Simulation summary

r2SCAN + Boltzmann transport with a constant mean free path gives Lu3Ir2Ge3 [Cmcm] (crystal structure from r²SCAN, cell edges a, b, c in order of increasing length) (remark: this method missed its lab check; the mean Hall coefficient's sign depends on the scattering that is assumed; the bands' parts of the mean Hall coefficient nearly cancel, so unequal scattering could change even its sign; so anisotropic that a polycrystal's value can lie far from the mean) an ordinary Hall coefficient R0 at 295 K in a weak field parallel to a (negative for electron-like carriers) of -7.43 ×10⁻¹⁰ m³/C, a normal Hall coefficient at 295 K (low field along b, negative for n-type conduction) of 1.14 ×10⁻¹⁰ m³/C, an initial slope dρ_H/dB of the ordinary Hall resistivity at 295 K for B ∥ c (negative if electron-like) of 1.15 ×10⁻¹⁰ m³/C and an ordinary Hall effect (OHE) coefficient averaged over orientations at 295 K (weak field, negative for electrons) of -1.71 ×10⁻¹⁰ m³/C.

r2SCAN+rVV10 predicts that the reaction Hf(NMe2)4 → C8H23HfN4* + H* (by C-H scission; Hf(NMe2)4 = tetrakis(dimethylamido)hafnium) at a full inhibitor layer of isopropanol (bound by iPrOH → C3H7O* + ½ H2; 3.8 per nm²) on clean Ru(0001) (1.57 nm² supercell) (remark: an unconfirmed saddle; the inhibitors move aside, over an unknown barrier) has a dTS(C–H), reacting atoms of 1.63 Å, a dTS(H–Ru), reacting atoms of 1.68 Å and a dTS(C–Ru), reacting atoms of 2.41 Å.

RPBE//rev-vdW-DF2 predicts that Ta(C2H5)(CH3)3Cl/Al3Ta(110) (Al-terminated) (remark: the same calculation in rev-vdW-DF2 missed its lab check) has an energy of formation from Ta(s), CH4(g), HCl(g) and H2(g) of 4.29 eV.

optB88-vdW//rev-vdW-DF2 predicts that N loss from TaNF2* to give TaF2* and N* on N-terminated ε-TaN(10-11) (remark: this method puts whole depositions too far uphill) has an energy of reaction with all species adsorbed separately of 0.95 eV.

r2SCAN-D4//ωB97X-D3(BJ) predicts that gaseous BMe2Br (name: bromodimethylborane) (remark: this method's mean absolute error is over its lab check's limit) has an IP_vert of 9.94 eV.

r2SCAN predicts that an O atom (bonded to 4 In at 2.12 to 2.52 Å) in amorphous In-Ga-Zn oxide (In:Ga:Zn = 10:1:1) (defect-free, quenched sample 4) (remark: such values missed their lab check; a learned potential made the glass) has a ¹⁷O C_Q of 1.23 MHz and a quadrupolar asymmetry parameter ηQ of 0.22.

RPBE on r2SCAN geometries gives Ru at an interstitial site in CoSi2 [Fm-3m] (remark: not checked against measurements) a Ru defect formation energy (reference: elemental bulk Ru) of -0.41 eV.

r2SCAN+rVV10 on r2SCAN geometries predicts that one impact of a neutral 75 eV Ar atom on bare Cu(111) (incident along the normal, aimed at a point 0.1 Å from the highest Cu atom, on a line that passes 0.10 Å from Cu at the top and 1.36 Å from Cu 2.1 Å below the top, slab at 0 K) (remark: not checked against measurements; the pseudopotentials make the closest collision's repulsion too high; a longer run might end differently; one trajectory, not a mean) has a post-impact energy of the relaxed slab and all species leaving it, kinetic energy excluded, with respect to the original slab and the isolated projectile of 1.71 eV.

r2SCAN+rVV10 gives the reaction C2H3O2* + H2O → AcOH + OH* at a full inhibitor layer of acetic acid (bound by AcOH + OH* → C2H3O2* + H2O; 5.4 per nm²) on a-Al2O3 with a surface OH coverage of 7.2 per nm² (1.11 nm² supercell) (remark: this method missed its lab check on layers' densities and losses; a higher saddle may lie on the way; one patch of a glass that a learned potential made; the slab has a lower form; the top comes before the co-reactant splits) an ETS − EIS, with the adsorbed state as initial state (IS) of 1.40 eV and a transition-state energy relative to the separated reactants of 0.35 eV.

rev-vdW-DF2 predicts that a coherent epitaxial Pd film on Re(0001) (remark: the same calculation in r2SCAN+rVV10 missed its lab check on wetting) has an energy change per atom on transferring metal from its unstrained bulk to monolayer 1 (negative when it wets) of -0.61 eV, a ΔE per atom for adding monolayer 2 from unstrained bulk metal of -0.12 eV, a ΔE per atom for adding monolayer 3 from unstrained bulk metal of 0.10 eV, a change in surface energy on adding the first monolayer, relative to the bulk metal of -1.47 J m-2, a binding energy per atom of the first monolayer relative to free atoms (positive = bound) of 4.63 eV and an energy per atom to bury the first monolayer beneath the top substrate layer of 1.08 eV.

rev-vdW-DF2 predicts that the reaction cod* → cyclo[CCH2CH2CHCHCH2CH2CH]* + H* on Ir(211) (cod: 1,5-cyclooctadiene) has a carbon-hydrogen distance in the activated complex (bond being broken) of 1.49 Å, a magnitude of the imaginary frequency at the transition state in the rigid-slab approximation of 648 1/cm, a q_ads(TS), net Bader charge of -0.20 e and a ΔE_ZPE‡ for the forward reaction of -0.17 eV.

PBE0-D3(BJ)//ωB97X-D3(BJ) predicts that the dissociation of an isolated SbF2Br molecule into SbF2 and Br⁻ upon capture of a free electron (remark: not checked against measurements) has a thermodynamic threshold energy at 0 K of -0.21 eV.

DD-RSH-CAM gives interstitial Ru in 2H-MoS2 [P63/mmc] (remark: a lower state may be missing; this method missed its lab check) a q_max (stable charge states) of 2 e.

rev-vdW-DF2 predicts that the band of the S-H stretch of SH2 bonded to Zn (the 4th highest in wavenumber of 6 such; one mode per cell) on zincblende ZnS(110) surface with one H2S adsorbed per surface Zn atom and 1/3 of the molecules dissociated to SH + H (cell area 1.2 nm²) has a harmonic wavenumber of 2220 1/cm.

r2SCAN predicts that SiGe (F-43m) with Sn on 6.25% of the Si sites (1.5×10²¹ cm⁻³) (ordered alloy, periodic array of neutral dopants, at the undoped r2SCAN lattice, no spin-orbit coupling) (remark: the same calculation in HSE06 missed its lab check) has a calculated doped-minus-undoped band gap difference using the host-like band edges of -0.054 eV.

PBE0-D3(BJ)/SMD//B3LYP-D4 with 12 explicit outer waters predicts that the aqueous equilibrium [Ti(H3SiO4)(OH)(H2O)4]²⁺ ⇌ [Ti(H3SiO4)(OH)2(H2O)3]⁺ + H⁺ (ligand, in any protonation state: silicate) (remark: the same calculation in ωB97M-V/SMD missed its lab check; the method's mean absolute error on like measurements is 2.2 log units) has an acidity constant pK_a at 25 °C of 1.4.